Simulation summary

Q: What does r2SCAN meta-GGA give for NiPt2 in Fm-3m?
A: The net magnetic moment is 0.7 μB/atom.

Task: estimate the r2SCAN meta-GGA result for Re2SSe2Te in P3m1.
Answer: net magnetic moment 0.1 μB/atom

Q: What does DFT (PBE) give for HfNbV2O8 in P2?
A: The net magnetic moment is 0.2 μB/atom.

Q: What does vdW-DF2 give for MnNiBr4 in P4/nbm?
A: The net magnetic moment is 0.5 μB/atom.

Q: What does HSEsol give for VSn2S6 in P-3m1 (at a pressure of 3 GPa)?
A: The net magnetic moment is 0.1 μB/atom.

Task: estimate the DFT (PBE) result for GdScTe2 in R-3m.
Answer: net magnetic moment 1.7 μB/atom

Task: estimate the DFT-LDA result for TmCd in Pm-3m (at the lattice parameters of TmZn).
Answer: net magnetic moment 0.6 μB/atom

Task: estimate the DFT (PBE) result for CsTiSSe in Pmm2.
Answer: net magnetic moment 0.2 μB/atom